cubic diindium trioxide, F interstitial defect ($\mathrm{F_{i}}$), charge 0, spin 1/2, about C1 symmetry, nucleus: In with 6 O at 2.16 to 2.26 Å and 1 F at 2.17 Å, 2.17 Å from the atom with the most spin by PBEsol on HSE06 geometries -> quadrupolar coupling constant C$_{Q}$ of ¹¹⁵In -107 MHz, N↑ − N↓ in the atom's Voronoi cell -0.003 electrons
indium gallium zinc oxide (#10), substitutional Li on the Zn site paired with substitutional F on the O site ($\mathrm{Li_{Zn}}$–$\mathrm{F_{O}}$), Ga and Zn ordered in rows, charge +2, spin 1, on the O site with 3 In and 1 Zn at a mean 2.12 Å, about C1 symmetry, nucleus: In with 6 O at 2.14 to 2.23 Å, 4.56 Å from the atom with the most spin by DD-PBE0 on HSE06 geometries -> quadrupolar coupling constant C$_{Q}$ of ¹¹⁵In 160 MHz, N↑ − N↓ in the atom's Voronoi cell -0.001 electrons